## Sr2Ni4GeSi in P-3m1
r2SCAN meta-GGA results
spectral width of the indefinite-permittivity range: 0.91 eV
interband ε_2 averaged over 800–2500 nm: 7.1

## Y3Zn2 in P4/mbm, No. 127
r2SCAN meta-GGA results
spectral width of the indefinite-permittivity range: 0.00 eV
interband ε_2 averaged over 800–2500 nm: 45

## SrAuAl2 in Cmcm, No. 63
r2SCAN meta-GGA results
spectral width of the indefinite-permittivity range: 0.00 eV
interband ε_2 averaged over 800–2500 nm: 26

## Pd2Zn3Al in C2/c, No. 15
r2SCAN meta-GGA results
spectral width of the indefinite-permittivity range: 0.00 eV
interband ε_2 averaged over 800–2500 nm: 31

## Sr3Ag2Zn9 in Immm, No. 71
r2SCAN meta-GGA results
spectral width of the indefinite-permittivity range: 0.00 eV
interband ε_2 averaged over 800–2500 nm: 49

## Ca3Pd2Ag4 in C2/m, No. 12
r2SCAN meta-GGA results
spectral width of the indefinite-permittivity range: 0.00 eV
interband ε_2 averaged over 800–2500 nm: 35

## La3Ga5TaO14 in P321
r2SCAN meta-GGA results
spectral width of the indefinite-permittivity range: 0.46 eV
interband ε_2 averaged over 800–2500 nm: 2.2

## AgTe2Se in I4mm, No. 107
r2SCAN+rVV10 results
spectral width of the indefinite-permittivity range: 0.96 eV
interband ε_2 averaged over 800–2500 nm: 35

## YbBi2 in Cmcm, No. 63
r2SCAN+rVV10 results
spectral width of the indefinite-permittivity range: 0.00 eV
interband ε_2 averaged over 800–2500 nm: 48

## TiNbCu in P4/nmm, No. 129
r2SCAN meta-GGA results
spectral width of the indefinite-permittivity range: 0.00 eV
interband ε_2 averaged over 800–2500 nm: 38

## Zr3NiC in Cmcm, No. 63
r2SCAN meta-GGA results
spectral width of the indefinite-permittivity range: 0.00 eV
interband ε_2 averaged over 800–2500 nm: 38

## La2MgPd3Ga4 in P-4m2
r2SCAN meta-GGA results
spectral width of the indefinite-permittivity range: 0.00 eV
interband ε_2 averaged over 800–2500 nm: 39

## Ta3MoZn8 in P3m1, No. 156
r2SCAN meta-GGA results
spectral width of the indefinite-permittivity range: 0.00 eV
interband ε_2 averaged over 800–2500 nm: 38

## MoRu3 in Pmm2
r2SCAN meta-GGA results
spectral width of the indefinite-permittivity range: 0.00 eV
interband ε_2 averaged over 800–2500 nm: 61

## Y3Ir3Al in Cmcm, No. 63
r2SCAN meta-GGA results
spectral width of the indefinite-permittivity range: 0.00 eV
interband ε_2 averaged over 800–2500 nm: 38

## La2Cu3Ga in Fmmm, No. 69
r2SCAN meta-GGA results
spectral width of the indefinite-permittivity range: 0.00 eV
interband ε_2 averaged over 800–2500 nm: 48

## Ca4IrSn8 in Pmm2
r2SCAN meta-GGA results
spectral width of the indefinite-permittivity range: 0.00 eV
interband ε_2 averaged over 800–2500 nm: 54

## Ca2Rh3As2 in C2/m, No. 12
r2SCAN meta-GGA results
spectral width of the indefinite-permittivity range: 0.00 eV
interband ε_2 averaged over 800–2500 nm: 33

## Ba2Au4InSn3 in P-4m2, No. 115
r2SCAN meta-GGA results
spectral width of the indefinite-permittivity range: 0.00 eV
interband ε_2 averaged over 800–2500 nm: 25

## YCuAgSi2 in I-4m2
r2SCAN meta-GGA results
spectral width of the indefinite-permittivity range: 0.00 eV
interband ε_2 averaged over 800–2500 nm: 26

## GdZn2 in Imma, No. 74
r2SCAN meta-GGA results
spectral width of the indefinite-permittivity range: 0.00 eV
interband ε_2 averaged over 800–2500 nm: 38

## Ca2NiAg in Amm2, No. 38
r2SCAN meta-GGA results
spectral width of the indefinite-permittivity range: 0.00 eV
interband ε_2 averaged over 800–2500 nm: 27

## Hf6AlP2 in P-62m, No. 189
r2SCAN meta-GGA results
spectral width of the indefinite-permittivity range: 0.00 eV
interband ε_2 averaged over 800–2500 nm: 30

## Sc4Pd2In5 in P2/m, No. 10
r2SCAN meta-GGA results
spectral width of the indefinite-permittivity range: 0.00 eV
interband ε_2 averaged over 800–2500 nm: 41